rVV10 gives HfTi2Te6 [P-31m] (remark: without LO-TO splitting) a highest phonon wavenumber at q = 0 (without LO–TO splitting) of 230 cm⁻¹.

PBEsol predicts that NbMo [Pm-3m] (remark: without LO-TO splitting) has a highest phonon wavenumber at q = 0 (without LO–TO splitting) of 258 cm⁻¹.

PBEsol predicts that YTi2Ru3 [P4/mmm] (remark: without LO-TO splitting) has a highest phonon wavenumber at q = 0 (without LO–TO splitting) of 350 cm⁻¹.

PBEsol predicts that InGa2Sb3 [Cmc21] (remark: without LO-TO splitting) has a highest phonon wavenumber at q = 0 (without LO–TO splitting) of 215 cm⁻¹.

PBEsol gives Ti3Ir [Immm] (remark: without LO-TO splitting) a highest phonon wavenumber at q = 0 (without LO–TO splitting) of 301 cm⁻¹.

MACE-MPA-0 (machine-learned potential) predicts that InGaAl3Sb5 [R3m] (remark: without LO-TO splitting) has a highest phonon wavenumber at q = 0 (without LO–TO splitting) of 284 cm⁻¹.

MACE-MPA-0 (machine-learned potential) gives BiTeS2O [P4/nmm] (remark: without LO-TO splitting) a highest phonon wavenumber at q = 0 (without LO–TO splitting) of 460 cm⁻¹.

PBEsol gives Rb2Cd2SSe2 [C2/m] (remark: without LO-TO splitting) a highest phonon wavenumber at q = 0 (without LO–TO splitting) of 336 cm⁻¹.

MACE-MPA-0 (machine-learned potential) predicts that Ti3CN2 [Cmcm] (remark: without LO-TO splitting) has a highest phonon wavenumber at q = 0 (without LO–TO splitting) of 630 cm⁻¹.

PET-OMat-S (machine-learned potential) predicts that Ti4NbN4 [I4/m] (remark: without LO-TO splitting) has a highest phonon wavenumber at q = 0 (without LO–TO splitting) of 607 cm⁻¹.

PBEsol predicts that MgZr2Sn [I4/mmm] (remark: without LO-TO splitting) has a highest phonon wavenumber at q = 0 (without LO–TO splitting) of 281 cm⁻¹.

PBEsol predicts that BaSr2Zn [P4mm] (remark: without LO-TO splitting) has a highest phonon wavenumber at q = 0 (without LO–TO splitting) of 108 cm⁻¹.

PBEsol predicts that ThRh2B2C [I4/mmm] (remark: without LO-TO splitting) has a highest phonon wavenumber at q = 0 (without LO–TO splitting) of 1228 cm⁻¹.

PBEsol gives RuCuZn2 [R-3m] (remark: without LO-TO splitting) a highest phonon wavenumber at q = 0 (without LO–TO splitting) of 259 cm⁻¹.

PET-OMAD-S (machine-learned potential) predicts that Zr4AuIn3 [P4/mmm] (remark: without LO-TO splitting) has a highest phonon wavenumber at q = 0 (without LO–TO splitting) of 193 cm⁻¹.

SevenNet-0 (machine-learned potential) predicts that Zn3Al [R-3m] (remark: without LO-TO splitting) has a highest phonon wavenumber at q = 0 (without LO–TO splitting) of 232 cm⁻¹.

MACE-MPA-0 (machine-learned potential) gives SrSn2Te3 [Immm] (remark: without LO-TO splitting) a highest phonon wavenumber at q = 0 (without LO–TO splitting) of 133 cm⁻¹.

PBEsol gives CuAl2AsSe2 [I-4m2] (remark: without LO-TO splitting) a highest phonon wavenumber at q = 0 (without LO–TO splitting) of 396 cm⁻¹.

PBEsol gives Mg5Rh6Te [Cmmm] (remark: without LO-TO splitting) a highest phonon wavenumber at q = 0 (without LO–TO splitting) of 342 cm⁻¹.

PBEsol gives Hf4GeSi [P4/mcc] (remark: without LO-TO splitting) a highest phonon wavenumber at q = 0 (without LO–TO splitting) of 343 cm⁻¹.

r2SCAN gives LaBiO3 [P21/c] (remark: without LO-TO splitting) a highest phonon wavenumber at q = 0 (without LO–TO splitting) of 561 cm⁻¹.

PET-OMat-S (machine-learned potential) gives Zr2Pt2GaBi [I-42d] (remark: without LO-TO splitting) a highest phonon wavenumber at q = 0 (without LO–TO splitting) of 220 cm⁻¹.

PET-MAD-S 1.6 (machine-learned potential) gives Mg2Y3In [P-3m1] (remark: without LO-TO splitting) a highest phonon wavenumber at q = 0 (without LO–TO splitting) of 229 cm⁻¹.

MACE-MPA-0+D3(BJ) (machine-learned potential) gives Ca2CdI6 [P-31m] (remark: without LO-TO splitting) a highest phonon wavenumber at q = 0 (without LO–TO splitting) of 181 cm⁻¹.

PBEsol predicts that AcCN2F [P2_1/m] (remark: without LO-TO splitting) has a highest phonon wavenumber at q = 0 (without LO–TO splitting) of 2026 cm⁻¹.

SevenNet-0 (machine-learned potential) gives LaLu2AlO6 [Pmn2_1] (remark: without LO-TO splitting) a highest phonon wavenumber at q = 0 (without LO–TO splitting) of 647 cm⁻¹.

PET-OMat-S (machine-learned potential) predicts that BaPd2Ga [P6_3/mmc] (remark: without LO-TO splitting) has a highest phonon wavenumber at q = 0 (without LO–TO splitting) of 185 cm⁻¹.

PET-OMAD-S+D3(BJ) (machine-learned potential) predicts that Cs2HgClBr3 [Immm] (remark: without LO-TO splitting) has a highest phonon wavenumber at q = 0 (without LO–TO splitting) of 216 cm⁻¹.

SevenNet-0 (machine-learned potential) predicts that CaY2O2 [I4/mmm] (remark: doubtful: it relaxed to a cell whose proportions differ from the given one's by over 8%; without LO-TO splitting) has a highest phonon wavenumber at q = 0 (without LO–TO splitting) of 442 cm⁻¹.

PBEsol predicts that NbV2C [Cmcm] (remark: without LO-TO splitting) has a highest phonon wavenumber at q = 0 (without LO–TO splitting) of 574 cm⁻¹.

EAM (force field) gives Ag2Cu7 [Immm] (remark: without LO-TO splitting) a highest phonon wavenumber at q = 0 (without LO–TO splitting) of 259 cm⁻¹.

PBEsol gives PdCo2NiGe2 [P3m1] (remark: without LO-TO splitting) a highest phonon wavenumber at q = 0 (without LO–TO splitting) of 295 cm⁻¹.